{"formula": "Hg5ZnSe3Te3", "sg": "P3m1", "xc": "MS1", "calculated energy gap [eV]": 0.00}